DFT-r2SCAN run on ordered GaP0.25As0.25Sb0.5 [Cm], Te_{P} defect (site 1 of 2), 1 in 4 finished: theoretical widest band gap in the vicinity of the Fermi level = 0.491 eV, theoretical E_LUMO − E_HOMO = 0.000 eV